Compound, Symmetry, System, Theory, Result
Y3Sc3NiTe2, P-62m, -, GGA-PBE, calculated density 5.43 g/cm3; decomposition energy (negative if stable) -11 meV/atom; cohesive energy per atom 4.58 eV/atom; total density of states (TDOS) at E_F 1.45 per eV per atom
trigonal calcium protactinium silicide Ca2PaSi6, "P-3m1, #164", -, r²SCAN, calculated density 4.08 g/cm3; decomposition energy (negative if stable) 98 meV/atom; cohesive energy per atom 4.65 eV/atom; total density of states (TDOS) at E_F 0.72 per eV per atom
orthorhombic tantalum ruthenium boride Ta5RuB4, "Pmmn, #59", -, GGA-PBE, calculated density 14.16 g/cm3; cohesive energy per atom 7.94 eV/atom; total density of states (TDOS) at E_F 0.47 per eV per atom
cubic titanium vanadium nitride TiVN2, "F-43m, #216", spin-paired calculation, r²SCAN, calculated density 5.81 g/cm3; cohesive energy per atom 6.30 eV/atom; total density of states (TDOS) at E_F 0.473 per eV per atom
monoclinic strontium cobalt oxide Sr2Co2O5, "Pm, #6", -, r2SCAN+U, calculated density 5.20 g/cm3; decomposition energy (negative if stable) 25 meV/atom; total density of states (TDOS) at E_F 0.07 per eV per atom
Ni5Be4P, P4/m, -, r²SCAN, calculated density 6.52 g/cm3; cohesive energy per atom 4.59 eV/atom; total density of states (TDOS) at E_F 0.50 per eV per atom
monoclinic Cs2O11P4, "C2, #5", -, r²SCAN, calculated density 2.91 g/cm3; decomposition energy (negative if stable) 18 meV/atom; cohesive energy per atom 5.02 eV/atom
orthorhombic neodymium manganese nickel germanide NdMnNiGe2, "Cccm, #66", -, r²SCAN, calculated density 7.56 g/cm3; decomposition energy (negative if stable) 23 meV/atom; total density of states (TDOS) at E_F 0.44 per eV per atom